{"formula": "Re5FeCo4", "sg": "P4/mmm, No. 123", "xc": "DFT-PBEsol", "remark": "doubtful", "ρ [g/cc]": 16.35, "⟨dNN⟩ [angstrom]": 2.537, "unit-cell edge length a [angstrom]": 3.089, "c-axis length [angstrom]": 13.01, "average distance from the Re site to the atoms in its nearest-neighbour shell [angstrom]": 2.633}
{"formula": "tetragonal perovskite SrSnO3", "case": "under an applied pressure of 1.5 GPa", "xc": "DFT-PBEsol", "lowest photon energy hν with α ≥ 10 μm⁻¹ [eV]": 3.546, "reflectance (589 nm) [%]": 14.23, "index of refraction at 589 nm": 2.212, "optical extinction coefficient at a wavelength of 589 nm": 0.000, "index of refraction at 193 nm": 2.527, "optical extinction coefficient at a wavelength of 193 nm": 0.713}
{"formula": "ordered SrNiSn0.5Si1.5", "sg": "Cm, No. 8", "xc": "vdW-DF-C09", "near-Fermi-level density of states (DOS, window half-width ≈ 0.4 eV) [states/eV per atom]": 0.455}
{"formula": "CrFe5Ni", "sg": "R3m", "xc": "MEAM (force field)", "Hill-averaged shear modulus GH [GPa]": 47.42, "Young's modulus E in the Hill approximation [GPa]": 130.7, "second-order elastic constant C11 [GPa]": 272.7, "second-order elastic constant C12 [GPa]": 146.9, "second-order elastic constant C13 [GPa]": 125.7, "second-order elastic constant C33 [GPa]": 273.9}